| Formula | Symmetry | Case | Method | Remark | Energy relative to the Pm order with 60% unlike pairs [meV/atom] |
|---|---|---|---|---|---|
| monoclinic In2Ga3Al3N8 | Pm, No. 6 | ordered Pm structure with 67% unlike-atom pairs | LAK | doubtful: it includes the strain energy of another functional's geometry | -0.897 |